{"formula": "Al8P2As4BiSb", "sg": "No. 121", "xc": "PET-OMat-S (machine-learned potential)", "remark": "without LO-TO splitting", "maximum zone-center phonon frequency (no LO-TO splitting) [cm-1]": 402}
{"formula": "full-Heusler Co2FeAl", "experimental value": "saturation moment per atom = 1.23 μB (L2_1)", "xc": "TM", "total magnetic moment per atom [μB/atom]": 1.25}
{"formula": "Hf2ZrPd4Ge2Si2", "sg": "Immm", "xc": "GGA-PBEsol", "lowest zone-center optical phonon frequency (negative if imaginary) [cm-1]": 76.10}
{"formula": "TaPd12", "sg": "No. 204", "xc": "r2SCAN-L", "volume per atom [Å^3/atom]": 16.0}
{"formula": "Y2H2BrI3", "sg": "No. 164", "case": "P-3m1 ordering, 20% unlike pairs", "xc": "PET-OMAD-S (machine-learned potential)", "remark": "doubtful: it includes the strain energy of another functional's geometry", "configurational energy relative to the ordered P3m1 structure containing 20% unlike pairs [meV atom⁻¹]": -0.039}
{"formula": "MnRh3O8", "sg": "R-3m", "xc": "rev-vdW-DF2", "density of states within about 0.4 eV of the Fermi energy [states/eV per atom]": 0.731, "near-EF spin polarization [%]": 9.03, "largest local magnetic moment (spin contribution) [μB]": 2.670}
{"formula": "Ag5Co2S4Br", "sg": "No. 44", "xc": "GGA-PBEsol", "theoretical density [g/cc]": 6.703, "nearest-neighbor distance averaged over all atoms [Å]": 2.424, "cell parameter a [Å]": 8.434, "lattice constant b [Å]": 8.460, "c-axis lattice parameter [Å]": 6.008, "d_avg (Ag site to first-shell neighbours) [Å]": 2.937}
{"formula": "Ag2InGaTe4", "sg": "No. 121", "xc": "SCAN+rVV10", "volume per atom [Å^3/atom]": 31.4}